Computed values

We ran r2SCAN on interstitial C in AlB2-type ZrB2 (P6/mmm) (remark: with the framework broken) and found that its binding energy of one added C atom is -4.52 eV.
We ran HSE06 on Ba<sub>3</sub>CdTa<sub>2</sub>O<sub>9</sub> (P-3m1, trigonal) and found that its calculated least direct gap is 5.28 eV.
We ran r²SCAN, against HSE06's band edges on a Mg substitutional on Ca in BaCa<sub>2</sub>O<sub>3</sub> (P-3m1, trigonal) and found that its defect's donor level, below the conduction-band bottom is 3.29 eV and its defect's deepest level, from the nearer band edge is 0.58 eV.
We ran r2SCAN on Zr<sub>3</sub>WN<sub>6</sub> (Iba2, orthorhombic) and found that its energy of formation is -1.4 eV/atom.
We ran r2SCAN on ordered Ge<sub>0.5</sub>Si<sub>0.5</sub>S<sub>2</sub> (P2<sub>1</sub>/c, monoclinic) and found that its shear modulus is 5 GPa and its Young's modulus is 13 GPa.
When Sr4Al6O13 (I-43m) is calculated with HSE06, the calculated least direct gap is 4.93 eV and the calculated band gap with spin-orbit coupling is 4.89 eV.
We ran HSE06 on InSb<sub>2</sub>S<sub>4</sub>I (C2/m, monoclinic) and found that its calculated least direct gap is 1.54 eV.
We ran r2SCAN on Cr<sub>3</sub>RhN (Pm-3m, cubic) (nonmagnetic calculation) and found that its energy of formation is -0.1 eV/atom.
We ran r²SCAN+rVV10 on MgCuAl<sub>3</sub> (Pnma, orthorhombic) and found that its energy of formation is -0.1 eV/atom.
We ran r²SCAN+rVV10 on the (111) surface plane of ZrRh<sub>3</sub>B (Pm-3m, cubic) and found that its work function is 5.0 eV.
When CaPtP (Pmc2<sub>1</sub>, orthorhombic) is calculated with r2SCAN, the net moment is 0.0 μB/atom.
We ran the study of a defect (r²SCAN+rVV10, against HSE06's band edges) on H at an interstitial site in ordered CdTe<sub>0.5</sub>Se<sub>0.25</sub>S<sub>0.25</sub> (I-42m, tetragonal) and found that its defect's formation energy in mid-gap, under the growth that favours it is 1.18 eV.